According to r2SCAN ΔSCF, an In–S defect pair (In_Ge–S_Ge) in germanium (at the measured lattice, charge +1, atom: Ge with 3 Ge at 2.45 to 2.47 Å and 1 S at 2.47 Å, 2.5 Å from the defect) (remark: such values missed their lab check; one k-point can split like atoms by about 0.3 eV) has an initial-state Ge 2p binding-energy shift with respect to the pristine crystal of 0.85 eV.